Calculated properties

1. indium gallium oxide InGaO3 in R32, #155, -1.2% biaxial strain in the (0001) plane: PET-OMat-S (machine-learned potential) E_strain 3.583 meV atom⁻¹, mean in-plane stress (negative in compression) -4.158 GPa
2. stannite-type copper zinc tin sulphide, +0.5% uniaxial strain along [001]: MACE-MPA-0 (machine-learned potential) E_strain 0.060 meV atom⁻¹, uniaxial stress (tension positive) 0.196 GPa
3. Mg2SSe in R-3m, #166, -2.4% biaxial strain in the (11-20) plane: PET-OMat-S (machine-learned potential) E_strain 10.54 meV atom⁻¹, mean in-plane stress (negative in compression) -3.758 GPa
4. Mg2SnSiO6 in R3, #146, +1.5% uniaxial strain along [0001]: rigid-ion Morse (force field) E_strain 1.636 meV atom⁻¹, uniaxial stress (tension positive) 3.349 GPa